DFT results

At the harmonic transition-state theory on r²SCAN+rVV10//rev-vdW-DF2 level, the reaction Ru(C6H6)(chd)* → Ru(chd)* + C6H6* on Ru(0001) (chd: 1,3-cyclohexadiene) (remark: the same calculation in rev-vdW-DF2 missed its lab check on barriers; the path may rise further; only an estimate, as no saddle converged) shows a log10 of the forward rate constant in s⁻¹ at 200 °C of 1.3, a log10 of the forward rate constant in s⁻¹ at 300 °C of 3.2, a log10 of the forward rate constant in s⁻¹ at 400 °C of 4.6, a log10 of the reverse rate coefficient in s⁻¹ per surface site at 300 °C, for unit coverages of the reacting species of -21.0 and a log10 of the reaction probability per incident gas molecule at 300 °C of 0.0.
According to harmonic transition-state theory on r²SCAN+rVV10//rev-vdW-DF2, the reaction Mo((CH3)3CN)2(N(CH3)2)2* → Mo((CH3)3CN)(N(CH3)2)2* + (CH3)3CN* on Mo(110) precovered with 4.6 O per nm² (1.75 nm² cell) (remark: the same calculation in rev-vdW-DF2 missed its lab check on clean surfaces' barriers; may be too fast, as any rise to the separated fragments isn't counted) has a log10 of the forward rate constant in s⁻¹ at 200 °C of 7.9, a log10 of the forward rate constant in s⁻¹ at 300 °C of 8.8, a log10 of the forward rate constant in s⁻¹ at 400 °C of 9.5 and a log10(reaction probability per collision from the gas) at 300 °C, site blocking by the layer ignored of 0.0.